Computed values

## atomic H adsorbed on Al-terminated Al3Ta(110) precovered with 17.2 H per nm², 1.4 nm² cell
RPBE//rev-vdW-DF2 results
remark: the same calculation in rev-vdW-DF2 missed its lab check on clean surfaces; the surface itself rearranges; the search may have missed a lower arrangement of the layer; may include a further rebuilding of the surface
formation energy w.r.t. H2 gas: -0.01 eV
adsorption energy difference from the bare surface (positive if weaker): -0.15 eV

## gas-phase reaction MoOCl4 + Si(CH3)(OSiH3)3 → Mo(OSi(OSiH3)3)(CH3)Cl4, second reactant: a molecular model of a methyl; surface modeled: a low-k organosilicate
transition-state theory with Eckart tunneling on r2SCAN-D4//ωB97X-D3(BJ) (ωB97X-V for some structures) results
remark: not checked against measurements; a lower saddle may exist
log10 of the bimolecular rate constant in cm³/(molecule·s) at 100 °C (high-pressure limit): -44.3
log10 of the bimolecular rate constant in cm³/(molecule·s) at 200 °C (high-pressure limit): -38.4
log10 of the bimolecular rate constant in cm³/(molecule·s) at 300 °C (high-pressure limit): -34.5
log10 of the bimolecular rate constant in cm³/(molecule·s) at 400 °C (high-pressure limit): -31.8

## reaction Mo((CH3)3CN)2(N(CH3)2)2* → Mo((CH3)3CN)2(CH3NCH2)(N(CH3)2)* + H* on Mo(321) precovered with 1.8 (CH3)3CN per nm², simulation cell of 1.67 nm² in the surface plane
RPBE//rev-vdW-DF2 results
apparent activation energy relative to the gas-phase reactant: 2.41 eV

## Zn4SeS3 (No. 215), point defect Si_S, atomically ordered alloy
DFT-r2SCAN results
silicon Bader net charge at a total defect charge of +4: 1.19 e
silicon Bader net charge at a total defect charge of +2: 0.59 e
silicon Bader net charge at a total defect charge of 0: -0.24 e
silicon Bader net charge at a total defect charge of -1: -0.29 e
silicon Bader net charge at a total defect charge of -2: -0.24 e

## hydroxylated monoclinic ZrO2 (-111) facet with 4.5 μ-OH groups per nm², C atom (bonded to 3 H and C) of intact adsorbed EtI, 0.75 nm⁻² coverage
r2SCAN on r2SCAN+rVV10 geometries results
ground-state q_Bader(C): 0.04 e
QTAIM charge of C in the presence of the core hole, including the hole's charge: -1.12 e
gain in QTAIM electron population of the adsorbate due to the core hole (exaggerates the charge transfer): 0.09

## model 2 of an O vacancy with added 2 F near the a-HfO2/a-SiO2 interface, distance from interface 1 into the amorphous HfO2: 0.3 Å
DFT-r2SCAN results
remark: one site in one model; not checked against measurements
F binding energy, positive when bound, referenced to 2 separate F_i 5.5 Å into a-SiO2, EF at the CBM of a-HfO2: 1.82 eV

## β-Si3N4(0001) (NH2: 6.0 nm⁻², NH: 6.0 nm⁻²), band of the scissor of NH2 bonded to Si (5 modes per cell) at the reacting site before the step Mo(CO)6 → Mo(CO)5* + CO, lateral cell size 1.5 nm²
DFT-PBEsol results
remark: not checked against measurements; rough, from few k-points
integrated IR absorption intensity per cell, summed over both in-plane polarisations: 43 km/mol

## NiSi (Pnma), randomly placed Sn atoms on Si sites, 3.1 per 100 lattice sites, or 6% of the Si sites, atoms at rest, averaged over directions
PBEsol + Kubo-Greenwood results
remark: the extrapolation to zero broadening is over 20% unsure
residual resistivity ρ0: 7.3 uOhm cm
specific residual resistivity of the defects ρ0/c: 2.3 μΩ cm per % of sites

## wurtzite GaN with 16.7% Ca and 16.7% Zr on the cation sublattice, (0001) film, equibiaxial strain 0%, one SQS realization, cell contents Ga32Ca8Zr8N48
DFT-r2SCAN results
remark: not checked against measurements
electromechanical coupling coefficient k_t²: 6.3 %

## theta-Al2O3, Va_Al–Ga_Al complex, charge -2, spin 1/2, on the Al site with 4 O at a mean 1.77 Å and the Al site with 4 O at a mean 1.77 Å, about C1 symmetry, nucleus: Al with 6 O at 1.85 to 2.02 Å, 1.9 Å from the atom with the most spin
PBEsol on HSE06 geometries results
²⁷Al CQ: 3.20 MHz
spin density integrated over the atom's Voronoi cell: -0.004 electrons

## Ruddlesden-Popper Sr4Ti3O10 with 2 Hf for Ti in 2 formula units, lowest arrangement found, stress-free, space group P21/c, the ideal Ruddlesden-Popper cell's axes a ≤ b, single domain at 0 K and fixed strain
r2SCAN+rVV10 with PBEsol's Born charges and ε∞ results
remark: this method missed its lab check; the Ruddlesden-Popper cell can't hold tilts that may lower it; a very soft mode makes the permittivity uncertain along one axis; functionals disagree over twofold along one direction; its symmetry isn't settled
mean zero-frequency dielectric permittivity ε(0): 396
static dielectric constant along a: 580
static permittivity in the b direction: 580
static k value in the c direction: 26.1

## AlN, point defect Sb_N, charge +2, spin 1, about Cs symmetry, nucleus: N with 4 Al at 1.87 to 1.90 Å, 3.04 Å from the atom with the most spin
DFT-HSE06 results
¹⁴N principal hyperfine coupling constant (smallest in magnitude): 2.87 MHz
intermediate-magnitude principal value of the ¹⁴N hyperfine tensor: 2.94 MHz
¹⁴N hyperfine A-tensor eigenvalue with the largest absolute value: 8.23 MHz
core contribution to A_iso(¹⁴N): -1.68 MHz

## the first transition state in the aqueous oxidation of the Si-H bond of SiH(SiH3)2-H (a cluster model of silicon) by H2O2, 4 further explicit waters, etchant at 1 mol/L, multistep oxidation; at this point: Si-O forms and 2 H transfers
B3LYP-D4/C-PCM results
internuclear distance of the scissile Si–H bond to the leaving group: 1.495 Å
imaginary frequency (absolute value): 631 cm^-1
interatomic distance r(Si-O) for the developing bond: 2.071 Å
angle θ between the incipient bond and the bond to the leaving group (LG): 78 °

## gas-phase oxidative addition RhCp + HF → RhHCpF
PBE0-D3(BJ)//ωB97X-D3(BJ) results
remark: the same calculation in ωB97M-V missed its lab check on activation energies
activation enthalpy at 298 K relative to the separated reactants on the triplet surface: 36.3 kJ/mol

## Hf (No. 194), point defect Fe_Hf
optB86b-vdW on r2SCAN geometries results
remark: not checked against measurements
dissolution energy of Fe, referenced to bulk Fe: 1.02 eV

## Al(CH3)2* on Al-terminated NiAl(100)
optB88-vdW//rev-vdW-DF2 results
remark: the same calculation in rev-vdW-DF2 missed its lab check
formation energy (reference species: Al(s), CH4(g), H2(g)): -0.11 eV